{"compound": "HfRh2Fe", "space_group": "P4/mmm", "method": "RPA@PBEsol", "remark": "not the ground state; doubtful: it includes the strain energy of another functional's geometry", "formation enthalpy [eV per atom]": -0.65}
{"compound": "Zn2Cd2Se3Te", "space_group": "Pm", "method": "PBEsol", "formation enthalpy [eV per atom]": -0.51}
{"compound": "Ca2ZnTe3", "space_group": "P6_322", "method": "HSE06", "formation enthalpy [eV per atom]": -1.22}
{"compound": "Zn2Al", "space_group": "P-3m1", "method": "MACE-MPA-0 (machine-learned potential)", "formation enthalpy [eV per atom]": 0.02}
{"compound": "ZnZrF6", "space_group": "R-3", "method": "r2SCAN", "formation enthalpy [eV per atom]": -3.48}
{"compound": "Ta2V4CN2", "space_group": "C2", "method": "r2SCAN+SOC", "formation enthalpy [eV per atom]": -0.89}
{"compound": "TaGe", "space_group": "I4_1md", "method": "r2SCAN", "formation enthalpy [eV per atom]": -0.02}
{"compound": "Zr2NTe", "space_group": "P6_3/mmc", "method": "TM", "formation enthalpy [eV per atom]": -1.33}